{"compound": "P", "space_group": "No. 38", "observed": "P (red): formation enthalpy = -0.182 eV/atom (298.15 K)", "method": "r²SCAN+rVV10", "enthalpy of formation [eV atom⁻¹]": 0.06}
{"compound": "In3IrMg3Ge2", "space_group": "No. 189", "method": "r²SCAN", "R(450 nm) [%]": 56, "R(550 nm) [%]": 55, "R(633 nm) [%]": 58, "R(650 nm) [%]": 57}